DFT results

## AgSbTeSe (I-4m2)
r²SCAN results
remark: doubtful: the cell and its end members may not have kept one structure
ΔE_mix vs. P4/mmm AgSbTe2 and P4/mmm AgSbSe2: 18.41 meV/atom